Calculated properties

ruthenium aluminide (Pm-3m), interstitial I, preferred site, I from HI with H2 evolution
functional: RPBE on rescaled r²SCAN geometries
remark: not checked against measurements; the lowest interstitial has a host atom off its site, which may take a high barrier to reach; the small cell strains the interstitial, raising its energy
E_sol (no ZPE): 8.33 eV
zero-point-corrected dissolution energy (zero-point term from r²SCAN): 8.36 eV

zirconium disilicide (Cmcm), Zr-site Rh, chemical potentials bounded by the elemental phases or spontaneous vacancy formation, competing compounds not considered
functional: RPBE on r²SCAN geometries
remark: not checked against measurements
solution energy of Rh under Zr-rich conditions, relative to bulk Rh: 1.71 eV
solution energy of Rh under Si-rich conditions, relative to bulk Rh: 0.05 eV

titanium disilicide (Cmcm), interstitial Mg
functional: r²SCAN
remark: not checked against measurements; it pushes an atom of Si off its site
dissolution energy of Mg, referenced to bulk Mg: 4.82 eV

amorphous As2Se3 network, one NO molecule, lowest-energy interstitial site of one cell, centre 2.76 Å from the nearest pristine host atom, shortest contact with the host N···Se 2.90 Å
functional: rev-vdW-DF2 on r²SCAN+rVV10 geometries
remark: not checked against measurements; a learned potential made the glass; the search can miss sites where the gas takes an electron or reacts
E_sol (vs. free gas, < 0 if bound): -0.42 eV

Ag atom dissolved interstitially in amorphous Zr2Al2O7, in charge state -1, EF = (E_VBM + E_CBM)/2, averaged over the most favourable site per cell
functional: HSE06 on r²SCAN geometries
remark: not checked against measurements; a learned potential made the glass; charge or spin leaves the guest in some cells
E_sol vs. isolated Ag atom: 2.28 eV

amorphous GeSe2, one CO molecule, at one cell's lowest site, centred 3.41 Å from the nearest atom of the undisturbed glass, closest contact C to Se 3.16 Å
functional: r²SCAN+rVV10
remark: not checked against measurements; a learned potential made the glass
E_sol (vs. free gas, < 0 if bound): -0.31 eV
zero-point energy correction to the solution energy: 0.03 eV

ruthenium monosilicide (Pm-3m), Ru-site Os
functional: optB86b-vdW on r²SCAN geometries
remark: not checked against measurements
Os impurity formation energy, referenced to bulk Os and bulk Ru: 0.60 eV

Ti2CN (I41/amd), N-site Mn, chemically ordered alloy
functional: RPBE on r²SCAN geometries
remark: not checked against measurements
heat of solution of manganese (references: bulk Mn, N2): 6.61 eV

ditungsten carbide (P-31m), W-site Re, chemical potentials bounded by the elemental phases or spontaneous vacancy formation, competing compounds not considered
functional: RPBE on r²SCAN geometries
remark: not checked against measurements
solution energy of Re under W-rich conditions, relative to bulk Re: 0.47 eV
solution energy of Re under C-rich conditions, relative to bulk Re: 0.42 eV

TiTaN2 (I41/amd), F trapped at a vacancy of Ti, F next to 6 N and 2 Ta and 1 Ti, including the vacancy's formation, F taken from F2 gas, removed Ti referred to the pure element
functional: RPBE on rescaled r²SCAN geometries
remark: not checked against measurements; the real crystal is probably full of vacancies, unlike this ideal one
E_sol (no ZPE): 1.45 eV
zero-point-corrected dissolution energy (zero-point term from r²SCAN): 1.50 eV

an extra Ga atom in amorphous HfO2, charge +3, Fermi level at mid-gap, mean over cells' lowest sites
functional: r²SCAN
remark: not checked against measurements; a learned potential made the glass
dissolution energy relative to bulk Ga: -0.33 eV
E_sol vs. isolated Ga atom: -3.17 eV

amorphous Ta2O5 network, one Ne atom, lowest-energy interstitial site of one cell, centre 2.6 Å from the nearest pristine host atom, shortest contact with the host Ne···O 2.66 Å
functional: r²SCAN on r²SCAN+rVV10 geometries
remark: not checked against measurements; a learned potential made the glass
E_sol (vs. free gas, < 0 if bound): 0.01 eV

Ni atom dissolved interstitially in amorphous Zn2SiO4, in charge state -1, EF = (E_VBM + E_CBM)/2, averaged over the most favourable site per cell
functional: r²SCAN+rVV10 on r²SCAN geometries
remark: not checked against measurements; a learned potential made the glass
dissolution energy relative to bulk Ni: 2.80 eV
E_sol vs. isolated Ni atom: -2.05 eV

platinum dialuminide (Fm-3m), Pt-site Mg
functional: PBEsol on r²SCAN geometries
remark: not checked against measurements
Mg impurity formation energy, referenced to bulk Mg and bulk Pt: 3.89 eV

rhodium aluminide (Pm-3m), Al-site Ni
functional: PBEsol on r²SCAN geometries
remark: not checked against measurements
Ni impurity formation energy, referenced to bulk Ni and bulk Al: 1.70 eV

Y atom dissolved interstitially in amorphous In2O3, in charge state +3, EF = (E_VBM + E_CBM)/2, averaged over the most favourable site per cell
functional: DD-PBE0 on r²SCAN geometries
remark: not checked against measurements; a learned potential made the glass
E_sol vs. isolated Y atom: -13.39 eV